Calculated properties

CaAu<sub>10</sub>Cu<sub>2</sub> (No. 2), neutral Cu<sub>Au</sub> (10-fold site), 26-atom supercell by DFT (PBEsol) → mean density of states in a window of roughly ±0.4 eV centred on E<sub>F</sub> 0.283 states/eV per atom
Ta<sub>2</sub>W<sub>5</sub> (No. 12) by r²SCAN+SOC → mean density of states in a window of roughly ±0.4 eV centred on E<sub>F</sub> 0.402 states/eV per atom